formula  symmetry  theory  result
CeNd2Os2  Immm  PBEsol  formation energy -0.10 eV/atom
lanthanum orthoferrite (LaFeO3)  -  the RPA on the spins' coupling (on r²SCAN+U's orbitals)  lead of parallel spins by the RPA -203 meV per magnetic atom; coupling across one anion by the RPA -33.9 meV